P63mc CdSe(0001)A on Fm-3m Xe(111) | r2SCAN+rVV10 | interface separation energy 0.198 J m⁻² | smallest cross-interface atomic separation 4.18 Å | interface dipole (ID) 0.202 eV
Fm-3m Pt(100) on P4/nbm BaAl2Te4(100) | r2SCAN+rVV10 (remark: this method failed a lab check: work of separation) | interface separation energy 2.45 J m⁻²
BeTe (110) covered by YB6 (111) | r2SCAN+rVV10 (remark: this method failed a lab check: work of separation) | interface separation energy 0.424 J m⁻²
Al2TiO5 (011) covered by SrPd5 (10-10) | r2SCAN+rVV10 (remark: this method failed a lab check: work of separation) | interface separation energy 0.896 J m⁻²
CuInS2 (110) covered by RbLaO2 (10-14) | r2SCAN+rVV10 | interface separation energy 0.705 J m⁻² | smallest cross-interface atomic separation 2.04 Å | interface dipole (ID) -1.89 eV
Mg2Si (110) covered by CaCN2 (01-12) | r2SCAN+rVV10 | interface separation energy 0.679 J m⁻² | smallest cross-interface atomic separation 2.13 Å | interface dipole (ID) -0.782 eV
CaGa2As2 (10-14) covered by NiSi (111) | r2SCAN+rVV10 (remark: this method failed a lab check: work of separation) | interface separation energy 1.73 J m⁻²
Ba2SnO4 (001) covered by RbSmSe2 (10-11) | r2SCAN+rVV10 | interface separation energy 0.341 J m⁻² | smallest cross-interface atomic separation 2.62 Å | interface dipole (ID) -0.279 eV
P63/mmc Ti3SiC2(0001) on Pm-3m SrTiO3(100) | r2SCAN+rVV10 (remark: this method failed a lab check: work of separation) | interface separation energy 3.22 J m⁻²
BeTe (110) covered by Ag (110) | r2SCAN+rVV10 (remark: this method failed a lab check: work of separation) | interface separation energy 0.773 J m⁻²
HgCdTe2 (001) [zincblende (100)] covered by Mo3Al2C (100) | r2SCAN+rVV10 (remark: this method failed a lab check: work of separation) | interface separation energy 1.81 J m⁻²
bilayer ScOI | r2SCAN+rVV10 | separation work 0.221 J m⁻² | tangential stiffness 7.59 GPa/nm | vertical distance between the layers' facing surface atoms 3.23 Å
Bi2MoO6 (100) covered by WSe2 (0001) | r2SCAN+rVV10 | interface separation energy 0.389 J m⁻² | smallest cross-interface atomic separation 3.03 Å | interface dipole (ID) -0.224 eV
PtIn2 (110) covered by Ru2Si (010) | r2SCAN+rVV10 | interface separation energy 2.71 J m⁻² | smallest cross-interface atomic separation 2.45 Å | contact potential V_c 0.438 eV
TaSb2 (20-1) covered by Nb3Au (100) | r2SCAN+rVV10 | interface separation energy 2.69 J m⁻² | smallest cross-interface atomic separation 2.73 Å | contact potential V_c -0.317 eV
PtSn (10-11) covered by NbSe2 (0001), coincidence cell 2 | r2SCAN+rVV10 | interface separation energy 1.28 J m⁻² | smallest cross-interface atomic separation 2.49 Å | contact potential V_c 0.916 eV
CaMoO4 (101) covered by Ca2SiO4 (110) | r2SCAN+rVV10 | interface separation energy 1.04 J m⁻² | smallest cross-interface atomic separation 2.22 Å | interface dipole (ID) -1.34 eV
TaNi2 (001) covered by Ni (100) | r2SCAN+rVV10 | interface separation energy 4.37 J m⁻² | smallest cross-interface atomic separation 2.20 Å | contact potential V_c -0.207 eV
Mg(0001) on NaF(001) (rock salt structure) | r2SCAN+rVV10 (remark: this method failed a lab check: a work of adhesion's change between two substrates) | work of interfacial separation per unit area 0.260 J m⁻² | work of adhesion (capped at twice the metal surface energy) 0.255 J m⁻² | Young's contact angle 128 °
Sr3As4 (010) covered by Al (110) | r2SCAN+rVV10 (remark: this method failed a lab check: work of separation) | interface separation energy 0.810 J m⁻²
P63/mmc Mg(0001) on P63/mmc Hf3Al3C5(0001) | r2SCAN+rVV10 | interface separation energy 1.92 J m⁻² | smallest cross-interface atomic separation 2.80 Å | contact potential V_c 0.607 eV
AgBr (100) covered by Al4C3 (0001) | r2SCAN+rVV10 | interface separation energy 0.650 J m⁻² | smallest cross-interface atomic separation 2.44 Å | interface dipole (ID) -1.06 eV
NdRhO3 (100) covered by ZnGeAs2 (110) | r2SCAN+rVV10 | interface separation energy 1.77 J m⁻² | smallest cross-interface atomic separation 1.83 Å | interface dipole (ID) 0.298 eV
Pnma Ir2Si(001) on P63/mmc V2GaC(0001) | r2SCAN+rVV10 | interface separation energy 5.20 J m⁻² | smallest cross-interface atomic separation 2.35 Å | contact potential V_c 0.141 eV